NbZnGa2 (space group P4/mmm)
functional: r2SCAN meta-GGA
real part of the dielectric function at 633 nm: 2.1
Im(ε) at 633 nm: 16

Rh5Ir6Zn (space group Immm)
functional: r2SCAN meta-GGA
real part of the dielectric function at 633 nm: -31
Im(ε) at 633 nm: 37

orthorhombic Cu3 Pt3 Zn2 (space group Pmmm, No. 47)
functional: r2SCAN meta-GGA
real part of the dielectric function at 633 nm: -7.5
Im(ε) at 633 nm: 18

NbGe (space group Cmcm)
functional: r2SCAN meta-GGA
real part of the dielectric function at 633 nm: 8.9
Im(ε) at 633 nm: 23